HSE06 gives a V(Cu)⁰ center (site 4 of 4) in hexagonal tricopper phosphide (24-atom cell, P-rich) (remark: doubtful: it includes the strain energy of another functional's geometry) a formation energy of -0.17 eV.
rVV10 predicts that SeS (selenium monosulfide) in P2₁2₁2₁ has a lattice constant a of 6.707 Å, a lattice constant b of 7.432 Å and a lattice constant c of 8.436 Å.
HISS predicts that Sb₄Te₃ in R3̄m has a calculated gap between filled and empty levels of 0.132 eV.
r2SCAN gives SrV₂O₆ (strontium metavanadate) in C2/c a formation energy of -2.82 eV/atom.
PBEsol predicts that a (10-10) film of Mo2Zn (about 12 Å thick ({211} on the underlying cubic axes), with W for the outermost Mo) has a mean distance to the nearest neighbour of 2.528 Å, a height between the outermost atoms of 9.742 Å and a distance from a replaced site to the nearest atom of the rest of the film of 2.427 Å.
MACE-MPA-0 (machine-learned potential) predicts that a Tl(In) center in Ga₃InIr₄La₂ in P4̄m2 (1 in 4) has a substitution energy of 0.94 eV.
optB88-vdW gives a (100)-oriented Cd₂Cu₂Ba₂S₅ surface in C2/m (6.6 Å film) (remark: doubtful: it includes the strain energy of another functional's geometry) a surface energy of 0.67 J/m2.
PBEsol gives a (100)-oriented PdPtZr₆ surface in I4/mmm (4.7 Å film) (remark: doubtful) a density of states within about 0.2 eV of the Fermi level of 1.107 states/eV per atom.
r²SCAN+rVV10 predicts that NiMnSTe in R3m has a magnetic moment of 0.90 μB/atom.
r2SCAN predicts that ZnCuAs in F4̄3m has a density of states within about 0.4 eV of the Fermi level of 0.215 states/eV per atom.
PBEsol+DMFT predicts that a (110)-oriented Pt₃Co₂ surface in I4/mmm (5.7 Å film) has a largest lasting moment of a d shell in the paramagnet of 1.795 μB and a largest instantaneous moment of a d shell of 1.984 μB.
r2SCAN predicts that a (110)-oriented AuBa₃ surface in Cmcm (8.4 Å film) has a surface energy of 0.45 J/m2.
HSE06 predicts that a Si(Ir)⁰ center in IrUSi₃ in I4mm (25-atom cell) has a density of states within about 0.4 eV of the Fermi level of 0.361 states/eV per atom, a spin polarisation near the Fermi level of 8.58 %, a net spin moment of the cell of 12.21 μB and a largest spin moment on one atom of 2.291 μB.
r²SCAN+rVV10 predicts that a Sr(Ca) center in Al₂Ni₃Ca in P6/mmm (1 in 6) has a substitution energy of 0.52 eV.
LDA gives a Cd(Mg) center in Ga₃Pd₂RhMg₃ in P6̄2m (1 in 9) a density of states within about 0.4 eV of the Fermi level of 0.409 states/eV per atom.
OFR2 gives Ti₂S₃ (dititanium trisulfide) in R3̄ a density of states within about 0.4 eV of the Fermi level of 0.636 states/eV per atom.
vdW-DF-C09 predicts that a Co(Cu) center in Ga₃CuAs₂Se₂ in P4̄m2 (1 in 4) has a net spin moment of the cell of 2.075 μB and a largest spin moment on one atom of 1.827 μB.
PBEsol+U predicts that a Ga(Sn) center in SnMnNa₂Se₄ in I4̄ (1 in 4) (remark: doubtful) has a net spin moment of the cell of 0.470 μB and a largest spin moment on one atom of 4.411 μB.
r2SCAN gives Hg₃CdSeS₃ in R3m a volume of 26.8 Å³/atom.
r²SCAN+SOC gives Zn₂CdSTe₂ in Imm2 an electron effective mass of 0.12 m_e.
r²SCAN-L gives WP2 in Cmc21 a density of states within about 0.4 eV of the Fermi level of 0.182 states/eV per atom.
HSE12s predicts that a (010)-oriented AlInSr₃Si₂ surface in Imm2 (9.5 Å film) has a calculated band gap of 0.00 eV.
MACE-MPA-0 (machine-learned potential) gives Ag₂CuNi₄Co₅ in Cm a bulk modulus of 157 GPa.
r²SCAN+rVV10+SOC gives a Cl(Se) center (site 2 of 2) in Sn₆Sb₂TeSe₃ in P1̄ (1 in 9) (remark: doubtful: it includes the strain energy of another functional's geometry) a substitution energy of -0.73 eV.
SevenNet-l3i5+D3(BJ) (machine-learned potential) predicts that SrBaS₂O₈ in P3̄m1 has a bulk modulus of 50 GPa.
PBEsol gives a Sb(Sn) center in SnIr₂Ba₂Si in P4mm (1 in 4) a substitution energy of -0.26 eV.
HSE06 gives Sn substituting for Zr (3-fold site) in ZrMoCN in P3 (1 in 9) (remark: doubtful: it includes the strain energy of another functional's geometry) a substitution energy of 3.09 eV.
r2SCAN gives a Cd(Mg) center in Sn₃Mg₄Ca in P4/mmm (25% Cd) a density of states within about 0.4 eV of the Fermi level of 0.241 states/eV per atom.
mBEEF gives an As(Se) center in Cd₆SSe₂Te₃ in Pmm2 (1 in 4) (remark: doubtful: the moment doesn't fit the electron count, so bands are partly filled on this k-mesh) a net spin moment of the cell of 0.663 μB and a largest spin moment on one atom of 0.164 μB.
EAM (force field) predicts that CuCo in R3̄m has a bulk modulus of 141 GPa.
MGGAC gives a (110)-oriented Ga₂Zn₄Y surface in Cmmm (11.6 Å film) a density of states within about 0.2 eV of the Fermi level of 0.329 states/eV per atom.
r²SCAN+SOC predicts that AuZr₂B₂ in Cmmm has a density of states within about 0.2 eV of the Fermi level of 0.474 states/eV per atom.